We ran r2SCAN on an O atom (bonded to 3 In; 2.84 Å from the defect) at interstitial H (charge -1; as H on metal; nearest metals In at 1.8 Å, In at 2.0 Å, In at 3.1 Å, In at 3.2 Å and In at 3.2 Å) in amorphous In2O3 (remark: such values missed their lab check; a learned potential made the glass; usually not the lowest form at this charge) and found that its quadrupole coupling C_Q of ¹⁷O is 5.64 MHz and its field-gradient asymmetry η is 0.50.
When an O atom (bonded to 1 In and 3 Zn; 3.53 Å from the defect) at an O vacancy (charge 0; the missing O was bonded to 2 In and 2 Zn; nearest metals Zn at 1.6 Å, In at 1.9 Å, In at 2.4 Å, Zn at 2.6 Å and Ga at 3.3 Å) in amorphous In-Ga-Zn oxide (In:Ga:Zn = 1:1:2) is calculated with HSE06 on r²SCAN geometries (remark: such values missed their lab check; a learned potential made the glass), the quadrupole coupling C_Q of ¹⁷O is 2.96 MHz.
We ran LAK on r²SCAN geometries on an O atom (bonded to 2 In and 2 Zn at 1.96 to 2.18 Å) in amorphous In-Zn-O with In:Zn = 1:3 (quenched structure 6, no defects) (remark: such values missed their lab check; a learned potential made the glass) and found that its quadrupole coupling C_Q of ¹⁷O is 1.02 MHz.
We ran r2SCAN on an O atom (neighbours Ga at 1.81 Å (which has 4 O), Ga at 1.83 Å (4 O), In at 2.26 Å (3 O); 2.77 Å from the defect) at an O vacancy with one H 2.5 Å away (charge -1; as H on metal; the missing O was bonded to 4 In; the metals nearest to the vacant site are In at 1.9 Å, In at 2.0 Å, In at 2.5 Å, In at 2.7 Å and Ga at 3.6 Å) in a-InGaZnO4 at a low density of 5.53 g/cm³ (remark: such values missed their lab check; a learned potential made the glass; metals trap two of the electrons, and in HSE06 such forms are almost never as stable as charge +1; includes a lasting rearrangement of the glass) and found that its quadrupole coupling C_Q of ¹⁷O is 5.73 MHz and its field-gradient asymmetry η is 0.42.
We ran r²SCAN with semicore states on an O atom (bonded to 3 In and 1 Ga at 2.10 to 2.24 Å) in amorphous In-Ga-O with In:Ga = 2:1 (quenched structure 5, no defects) (remark: such values missed their lab check; a learned potential made the glass) and found that its quadrupole coupling C_Q of ¹⁷O is 2.65 MHz.
When an O atom (bonded to 4 Zn; 3.63 Å from the defect) at interstitial H (charge +1; as a hydroxyl; nearest metals Zn at 2.3 Å, Zn at 2.4 Å, Zn at 2.5 Å, Zn at 2.6 Å and Zn at 3.1 Å) in amorphous In-Zn oxide (In:Zn = 1:5) is calculated with LAK on r²SCAN geometries (remark: such values missed their lab check; a learned potential made the glass), the quadrupole coupling C_Q of ¹⁷O is -1.96 MHz.
When an O atom (bonded to 3 In and 1 Zn at 2.03 to 2.21 Å) in amorphous In-Ga-Zn oxide (In:Ga:Zn = 10:1:1) (defect-free, quenched sample 7) is calculated with LAK on r²SCAN geometries (remark: such values missed their lab check; a learned potential made the glass), the quadrupole coupling C_Q of ¹⁷O is 1.89 MHz.
We ran HSE06 on r²SCAN geometries on an O atom (bonded to 2 Ga and 1 Zn; 3.54 Å from the defect) at interstitial H (charge -1; as a hydroxyl; nearest metals Zn at 2.5 Å, Zn at 2.6 Å, Ga at 2.7 Å, Zn at 2.7 Å and Ga at 2.7 Å) in amorphous Ga-Zn-O with Ga:Zn = 1:2 (remark: such values missed their lab check; a learned potential made the glass; metals trap two of the electrons, and in HSE06 such forms are almost never as stable as charge +1; includes a lasting rearrangement of the glass) and found that its quadrupole coupling C_Q of ¹⁷O is 5.01 MHz.